Computed values

Compound, Case, Functional, Remark, Result
α-cristobalite SiO2(101) at 4.9 NH2/nm², "etch step (*O)2SiF2 + HF(g) → (*O)SiF3 + *OH (HF breaking the Si-O back bond, with a neighbouring group of the surface as the proton's relay; once the site has reacted with 1 HF), simulation box with 1.63 nm² in-plane area", transition-state theory on rev-vdW-DF2//r2SCAN+rVV10, "r2SCAN+rVV10 missed its lab check on barriers; the surface is metastable, as it has a lower form", log base 10 of the number of barrier crossings per second per open site from the gas at 25 °C and 1 Torr 1.1; log base 10 of the number of barrier crossings per second per open site from the gas at 250 °C and 1 Torr 1.3; log base 10 of the number of barrier crossings per second per open site from the gas at 600 °C and 1 Torr 1.5; common logarithm of the rate coefficient in s⁻¹ for crossing the barrier from the adsorbed state at 25 °C 1.2; common logarithm of the rate coefficient in s⁻¹ for crossing the barrier from the adsorbed state at 250 °C 5.6; common logarithm of the rate coefficient in s⁻¹ for crossing the barrier from the adsorbed state at 600 °C 8.0
β-Si3N4(0001) with 6.0 NH2 and 6.0 NH per nm², "reaction Co(CO)3(NO) → Co(CO)2(NO)* + CO (neutral ligand's displacement), 1.50 nm² cell", transition-state theory on RPBE//r2SCAN+rVV10, not checked against measurements; a higher saddle may lie on the way, "decadic logarithm of the rate per available site in 1/s, from the gas phase over the barrier, at 1 Torr and 100 °C -20.7; decadic logarithm of the rate per available site in 1/s, from the gas phase over the barrier, at 1 Torr and 200 °C -16.1; decadic logarithm of the rate per available site in 1/s, from the gas phase over the barrier, at 1 Torr and 300 °C -13.1; decadic logarithm of the rate per available site in 1/s, from the gas phase over the barrier, at 1 Torr and 400 °C -10.9"